amorphous InGaZnO4 of low density (4.75 g/cm³), In atom (neighbours O at 2.09, 2.09, 2.14, 2.15 and 2.20 Å; nearest metal Ga at 2.79 Å; 4.57 Å from the defect) at an O vacancy (charge +1; the missing O was bonded to 1 In and 2 Ga; nearest metals Ga at 1.9 Å, In at 2.2 Å, Ga at 2.6 Å, Zn at 3.2 Å and Zn at 3.3 Å) by r2SCAN meta-GGA (remark: not checked against measurements; a learned potential made the glass; this method's Ga and In couplings were 30 to 70% too small in two measured radicals; the isotropic part lacks core polarization; this form is never the stable one in HSE06) => isotropic ¹¹⁵In hyperfine coupling 148 MHz, principal ¹¹⁵In hyperfine value (smallest in size) 145 MHz, principal ¹¹⁵In hyperfine value (middle in size) 145 MHz, principal ¹¹⁵In hyperfine value (largest in size) 154 MHz